Calculated properties

1. diffusion of the pair of substitutional Ag and a vacancy on Ru sites in bulk CsCl-type RuAl: GGA-PBEsol (remark: not checked against measurements) migration energy barrier 2.33 eV